{"compound": "MnNi₇", "space_group": "Cmmm, #65", "system": "at the lattice parameters of MnPd₇", "method": "r2SCAN meta-GGA", "net magnetic moment μ [Bohr magnetons per atom]": 1.2}
{"compound": "Sc2Ni4SiGeC2", "space_group": "Amm2", "method": "r2SCAN+rVV10", "ΔEf [eV atom⁻¹]": -0.5}
{"compound": "KBi₂", "space_group": "Fd-3m, #227", "method": "MACE-MPA-0 (machine-learned potential)", "bulk modulus B [GPa]": 26}
{"compound": "K₂BaIrO₄", "space_group": "I-4m2, #119", "system": "+1% biaxial strain parallel to (001)", "method": "M06-SX", "computed bandgap [eV]": 3.0}
{"compound": "Mo₂WGe₂", "space_group": "P4/mbm, #127", "system": "at the lattice parameters of Ti₂WGe₂", "method": "r2SCAN meta-GGA", "bulk modulus B [GPa]": 202}
{"compound": "NbPt5Cu2", "space_group": "I4/mmm", "method": "RPA@r2SCAN", "ΔEf [eV atom⁻¹]": -0.4}
{"compound": "C₄H₄O₂", "space_group": "P-1, #2", "method": "HSE06+D3", "computed direct band gap [eV]": 5.397}
{"compound": "Xe", "space_group": "P6₃/mmc, #194", "system": "at 1.5 GPa", "method": "r2SCAN+D3(BJ)", "bulk modulus B [GPa]": 12, "experimental value": "Xe (fcc, Fm-3m) at ambient pressure: bulk modulus 3.6 GPa"}
{"compound": "AgCuIn₂S₄", "space_group": "Fmm2, #42", "method": "MACE-MPA-0 (machine-learned potential)", "average volume per atom [A^3/atom]": 24}
{"compound": "Y₆WO₁₂", "space_group": "R-3, #148", "system": "at 12 GPa", "method": "DD-RSH-CAM", "absorption edge at α = 10 μm⁻¹ [eV]": 6.029, "reflectance at 589 nm [%]": 10.75, "real part of the complex refractive index at 589 nm": 1.976, "optical extinction coefficient at a wavelength of 589 nm": 0.000, "real part of the complex refractive index at 193 nm": 2.656, "optical extinction coefficient at a wavelength of 193 nm": 0.589}
{"compound": "Sr₂AsBr", "space_group": "R-3m, #166", "method": "GLLB-SC", "electron band mass [m₀]": 0.50}
{"compound": "Ag₅Li₃", "space_group": "P4/mmm, #123", "method": "r2SCAN meta-GGA", "remark": "doubtful", "shortest bond length from Li to its first coordination sphere [Å]": 2.769}
{"compound": "CrFeIr₂", "space_group": "P2/m, #10", "method": "OFR2", "remark": "doubtful", "ΔEf [eV atom⁻¹]": -0.1}
{"compound": "MoSn₃Se₈", "space_group": "P-3m1, #164", "method": "HSE06 hybrid DFT", "electronic density of states near the Fermi level (within about 0.4 eV) [states/eV per atom]": 0.137}
{"compound": "TiOsFeAl", "space_group": "F-43m, #216", "system": "+2.4% biaxial strain parallel to (001)", "method": "PBEsol+DMFT", "long-time d-shell moment in the paramagnet (maximum over sites) [μB]": 0.695, "largest instantaneous d-shell magnetic moment [μB]": 1.860, "quasiparticle mass enhancement factor m*/mb": 1.558}
{"compound": "β-cristobalite SiO₂", "space_group": "I-42d, #122", "system": "-1.2% biaxial strain parallel to (100)", "method": "r2SCAN meta-GGA", "electron band mass [m₀]": 0.54, "experimental value": "SiO2 (amorphous): electron mass 0.5 m_e (film, tunnelling effective mass, thermally grown thin oxide, Fowler-Nordheim tunnelling)"}